r2SCAN+rVV10 predicts that ScTeI [Pmmn, No. 59] has a shear modulus of 17 GPa and a Young's modulus of 42 GPa.
PBEsol gives Ti4Fe3Zn5 [P-6m2] a density of 7.01 g/cm³, an energy above competing phases of 60 meV/atom and a states at Fermi level of 0.91 per eV per atom.
r2SCAN predicts that CaC2As2 [P-1, No. 2] has a volume of 18 Å³/atom.
r2SCAN+rVV10 gives AgSbSe [Pnma] a computed band gap of 0.1 eV.
HSE06 predicts that HgZnAs4 [F222] has a computed band gap of 0.3 eV.
HSE06 predicts that TmScS3 [R3c] (remark: 4f levels left out) has a computed band gap of 3.0 eV.
r2SCAN gives the (11-20) facet of Sc3HfIrPt3BiSb3 [R3m, No. 160] an ionization energy of 4.1 eV.
HSE06 fit to orders, Monte Carlo gives Fe3O4 (iron(II,III) oxide) [Cc, No. 9] (transition: Néel) a Néel temperature by the fit to orders in HSE06 of 501 K.
r2SCAN+rVV10 predicts that Sr3C4Te [C2/m, No. 12] has a bulk modulus of 45 GPa.
r2SCAN+U gives Cr2VO5 [P21/c, No. 14] a largest atomic moment of 2.39 μB, a magnetisation of 0.00 T and a lead of parallel spins over the best other order of -38 meV per magnetic atom.
r2SCAN predicts that the (102) facet of AgCu2AsS4 [I-4, No. 82] (remark: may be polar) has a surface energy of 0.3 J/m2.
r2SCAN+rVV10 gives Ir2WTe6 [P-1, No. 2] an exfoliation energy of 21.7 meV/Å².